First-principles data

LDA gives Sn2NiAg [P-3m1] a density of states within about 0.2 eV of the Fermi energy of 0.456 states/eV per atom and a mean Fermi velocity ⟨v_F⟩ of 7.407 10⁵ m/s.